{"formula": "tetragonal Ba3GaO5", "sg": "I4/mcm, No. 140", "case": "neutral Ga vacancy, 36-atom supercell, referenced to the pure elements", "xc": "DFT (PBEsol)", "defect formation energy [eV]": 5.36}
{"formula": "monoclinic GaAl4P4Sb", "sg": "Cm, No. 8", "case": "neutral P vacancy (site 1 of 4), 30-atom supercell, referenced to the pure elements", "xc": "DFT (PBEsol)", "defect formation energy [eV]": 3.66}
{"formula": "Zn4S3Te", "sg": "Amm2", "case": "neutral Zn interstitial, 32-atom cell, from the pure elements", "xc": "PET-OMat-S (machine-learned potential)", "defect formation energy [eV]": 2.28}
{"formula": "rhombohedral KAcSeTe", "sg": "R3m, No. 160", "case": "neutral Se-on-Te antisite, 28-atom supercell, referenced to the pure elements", "xc": "SCAN+rVV10", "remark": "doubtful: it includes the strain energy of another functional's geometry", "defect formation energy [eV]": -0.68}
{"formula": "orthorhombic La4PtPd3", "sg": "Pmm2, No. 25", "case": "neutral La vacancy (next to 3 Pd and 4 Pt), 32-atom supercell, referenced to the pure elements", "xc": "vdW-DF-C09", "remark": "doubtful: it includes the strain energy of another functional's geometry", "defect formation energy [eV]": 3.65}
{"formula": "orthorhombic Hf2TaMoSi2", "sg": "Pmc21, No. 26", "case": "neutral interstitial Ta, 24-atom supercell, referenced to the pure elements", "xc": "DFT (PBEsol)", "defect formation energy [eV]": 6.80}
{"formula": "monoclinic Sr3Au2Sn2", "sg": "C2/m, No. 12", "case": "neutral Sn vacancy, 28-atom supercell, referenced to the pure elements", "xc": "HSE06 hybrid DFT", "remark": "doubtful: it includes the strain energy of another functional's geometry", "defect formation energy [eV]": 1.37}
{"formula": "trigonal Ti3InS6", "sg": "P-3m1, No. 164", "case": "neutral Ti vacancy (site 2 of 2), 30-atom supercell, referenced to the pure elements", "xc": "rVV10", "defect formation energy [eV]": 3.63}
{"formula": "monoclinic Zr3TiMoC5", "sg": "Cm, No. 8", "case": "neutral C vacancy (site 3 of 5), 30-atom supercell, referenced to the pure elements", "xc": "DFT (PBEsol)", "defect formation energy [eV]": 0.54}
{"formula": "monoclinic Lu2AlNbO7", "sg": "Cm, No. 8", "case": "neutral O vacancy (site 2 of 5), 33-atom supercell, referenced to the pure elements", "xc": "HSE06 hybrid DFT", "defect formation energy [eV]": 6.53}
{"formula": "monoclinic Ga6NP3As2", "sg": "Pm, No. 6", "case": "neutral Ga-on-P antisite (site 3 of 3), 24-atom supercell, referenced to the pure elements", "xc": "r2SCAN+D3(BJ)", "remark": "doubtful", "defect formation energy [eV]": 2.24}
{"formula": "monoclinic SnSi2", "sg": "P2/m, No. 10", "case": "neutral H at an interstitial site, Si-rich limit, 24-atom supercell", "xc": "HSE06 hybrid DFT", "remark": "doubtful: it includes the strain energy of another functional's geometry", "defect formation energy [eV]": 1.46}
{"formula": "Y8PSe4S3", "sg": "R-3m", "case": "neutral S vacancy, 32-atom cell, from the pure elements", "xc": "BEEF-vdW", "remark": "doubtful: it includes the strain energy of another functional's geometry", "defect formation energy [eV]": 4.44}
{"formula": "tetragonal MgSc2Zn", "sg": "P4/mmm, No. 123", "case": "neutral O at an interstitial site, 32-atom supercell, referenced to the pure elements", "xc": "HSE06 hybrid DFT", "remark": "doubtful: it includes the strain energy of another functional's geometry", "defect formation energy [eV]": -4.89}
{"formula": "rhombohedral Ta2V3W", "sg": "R-3m, No. 166", "case": "neutral O at an interstitial site, 24-atom supercell, referenced to the pure elements", "xc": "r2SCAN+D3(BJ)-ATM", "defect formation energy [eV]": -2.22}
{"formula": "tetragonal YPdGa2Al4", "sg": "P4/mmm, No. 123", "case": "neutral interstitial Ga, 32-atom supercell, referenced to the pure elements", "xc": "MS1", "remark": "doubtful: it includes the strain energy of another functional's geometry", "defect formation energy [eV]": 1.78}
{"formula": "orthorhombic Fr2CdSe2", "sg": "Ibam, No. 72", "case": "neutral Cd vacancy, 30-atom supercell, referenced to the pure elements", "xc": "r2SCAN+D3(BJ)-ATM", "remark": "doubtful: it includes the strain energy of another functional's geometry", "defect formation energy [eV]": 3.61}
{"formula": "rhombohedral La3Pt2", "sg": "R-3, No. 148", "case": "neutral La vacancy (5-fold site), La-rich limit, 30-atom supercell", "xc": "HSE06 hybrid DFT", "remark": "doubtful: it includes the strain energy of another functional's geometry", "defect formation energy [eV]": 0.68}
{"formula": "tetragonal Cu9ZnGa2", "sg": "P4/mmm, No. 123", "case": "neutral Cu-on-Ga antisite, 48-atom supercell, referenced to the pure elements", "xc": "SOGGA", "remark": "doubtful: it includes the strain energy of another functional's geometry", "defect formation energy [eV]": 0.55}
{"formula": "orthorhombic Sn4Sb3Te", "sg": "Cmmm, No. 65", "case": "neutral interstitial Sb, 32-atom supercell, referenced to the pure elements", "xc": "DFT (PBEsol)", "defect formation energy [eV]": 1.79}
{"formula": "rhombohedral MgPb3S3Se", "sg": "R3m, No. 160", "case": "neutral Se vacancy, 32-atom supercell, referenced to the pure elements", "xc": "DFT-LDA", "remark": "doubtful: it includes the strain energy of another functional's geometry", "defect formation energy [eV]": 2.34}
{"formula": "rhombohedral LaAu4AgGa2", "sg": "R-3m, No. 166", "case": "neutral Ga-on-Ag antisite, 32-atom supercell, referenced to the pure elements", "xc": "HSE06 hybrid DFT", "remark": "doubtful: it includes the strain energy of another functional's geometry", "defect formation energy [eV]": -0.40}
{"formula": "orthorhombic Sn2SSe3", "sg": "Pmn21, No. 31", "case": "neutral Sn vacancy (next to 2 S and 4 Se), 24-atom supercell, referenced to the pure elements", "xc": "PET-MAD-S 1.6+D3(BJ) (machine-learned potential)", "defect formation energy [eV]": 2.95}
{"formula": "monoclinic Sn2Si6C7Ge", "sg": "Cm, No. 8", "case": "neutral Sn vacancy (site 2 of 2), 32-atom supercell, referenced to the pure elements", "xc": "r2SCAN meta-GGA", "defect formation energy [eV]": 3.81}
{"formula": "orthorhombic Ir5In3", "sg": "Cmmm, No. 65", "case": "neutral In vacancy (next to 4 In and 8 Ir), In-rich limit, 32-atom supercell", "xc": "r2SCAN meta-GGA", "defect formation energy [eV]": 2.29}
{"formula": "V2W3CN4", "sg": "P3m1", "case": "neutral W vacancy (site 3 of 3), 40-atom cell, from the pure elements", "xc": "PET-OMAD-S (machine-learned potential)", "defect formation energy [eV]": -1.06}
{"formula": "Pd12In3Sn", "sg": "P4/mmm", "case": "neutral In vacancy (site 1 of 2), 32-atom cell, from the pure elements", "xc": "optB88-vdW", "remark": "doubtful: it includes the strain energy of another functional's geometry", "defect formation energy [eV]": 2.85}
{"formula": "trigonal LiCaGaF6", "sg": "P312, No. 149", "case": "neutral O at an interstitial site, 27-atom supercell, referenced to the pure elements", "xc": "SevenNet-0 (machine-learned potential)", "defect formation energy [eV]": 2.62}
{"formula": "tetragonal HgZnSe2", "sg": "P-4m2, No. 115", "case": "neutral Hg-on-Se antisite, 32-atom supercell, referenced to the pure elements", "xc": "DFT (PBEsol)", "defect formation energy [eV]": 2.16}
{"formula": "TaNbAsP", "sg": "P1", "case": "neutral As-on-P antisite (site 1 of 2), 24-atom cell, from the pure elements", "xc": "PET-OMat-S (machine-learned potential)", "defect formation energy [eV]": 0.77}
{"formula": "Cs3NbO8", "sg": "I-42m", "case": "neutral F interstitial, 24-atom cell, from the pure elements", "xc": "DFT (PBEsol)", "defect formation energy [eV]": -2.06}
{"formula": "monoclinic Ga4Al3N3P4", "sg": "Cm, No. 8", "case": "neutral N vacancy (next to 1 Al and 3 Ga), 42-atom supercell, referenced to the pure elements", "xc": "PET-OMat-S (machine-learned potential)", "defect formation energy [eV]": 2.42}